Simulation summary

MACE-MPA-0 (machine-learned potential) predicts that Ge1 Hg1 La2 O6 (P4/mmm, tetragonal) has a softest optical mode frequency at q = 0 (negative if unstable) of -237.1 cm⁻¹.
PBE predicts that wurtzite CdS (P63mc) has a softest optical mode frequency at q = 0 (negative if unstable) of 40.98 cm⁻¹.
PBE+D3(BJ) gives 1T-TiSe2 (P-3m1) (-2.4% biaxial strain in the (0001) plane, other dimensions held) a softest optical mode frequency at q = 0 (negative if unstable) of 142.5 cm⁻¹.
PET-OMat-S+D3(BJ) (machine-learned potential) predicts that cubic LiAl$_{5}$S$_{8}$ (F$\bar{4}$3m, cubic) has a softest optical mode frequency at q = 0 (negative if unstable) of 118.2 cm⁻¹.
SevenNet-0 (machine-learned potential) gives cubic Si$_{5}$Ge$_{3}$ (P$\bar{4}$3m, cubic) (under uniaxial strain of -1.5% in the [110] direction) a softest optical mode frequency at q = 0 (negative if unstable) of 117.7 cm⁻¹.
MACE-MPA-0 (machine-learned potential) predicts that trigonal Cu$_{2}$GaScO$_{4}$ (P$\bar{3}$m1, trigonal) has a softest optical mode frequency at q = 0 (negative if unstable) of 51.17 cm⁻¹.
PET-OMat-S (machine-learned potential) predicts that rhombohedral GaBN$_{2}$ (R3m, rhombohedral) has a softest optical mode frequency at q = 0 (negative if unstable) of 261.4 cm⁻¹.
PET-OMat-S (machine-learned potential) predicts that hexagonal Na$_{2}$MgSn (P6$_{3}$/mmc, hexagonal) (+1.5% (0001) biaxial strain) has a softest optical mode frequency at q = 0 (negative if unstable) of 46.23 cm⁻¹.
PBE+D3(BJ) predicts that YLuCl6 (C2) (+0.5% uniaxial strain along [100]) has a softest optical mode frequency at q = 0 (negative if unstable) of 48.92 cm⁻¹.
MACE-MPA-0 (machine-learned potential) predicts that rhombohedral Co$_{3}$Cu$_{3}$Sn$_{2}$ (R$\bar{3}$m, rhombohedral) has a softest optical mode frequency at q = 0 (negative if unstable) of 66.49 cm⁻¹.
PBE predicts that tetragonal RbNaHI (P4mm, tetragonal) (under uniaxial strain of -1% in the [001] direction) has a softest optical mode frequency at q = 0 (negative if unstable) of 33.50 cm⁻¹, a direction-averaged optical dielectric constant of 2.789, a directionally averaged long-wavelength refractive index of 1.670 and a n$_{e}$ − n$_{o}$ of -0.049.
PBEsol gives orthorhombic Sc$_{3}$InN$_{4}$ (Pmmm, orthorhombic) a softest optical mode frequency at q = 0 (negative if unstable) of 125.7 cm⁻¹.
rev-vdW-DF2 gives trigonal HfTe$_{2}$ (P$\bar{3}$m1, trigonal) (-2% (0001) biaxial strain) a softest optical mode frequency at q = 0 (negative if unstable) of 94.89 cm⁻¹.
PBEsol gives CaCl2 (Fm-3m) a softest optical mode frequency at q = 0 (negative if unstable) of 159.1 cm⁻¹, a direction-averaged optical dielectric constant of 3.223, a directionally averaged long-wavelength refractive index of 1.795 and a n$_{e}$ − n$_{o}$ of 0.000. In the lab, CaCl2 (Pnnm) shows a refractive index of 1.52 (at 589 nm, 298 K).
MACE-MPA-0 (machine-learned potential) gives a sheet of SnGeSe2 (+2% uniaxial strain along a shortest lattice vector) a softest optical mode frequency at q = 0 (negative if unstable) of 54.15 cm⁻¹.
PBEsol predicts that Ti2SiGe (P-6m2) (-1.6% biaxial strain in the (0001) plane) has a softest optical mode frequency at q = 0 (negative if unstable) of 174.4 cm⁻¹.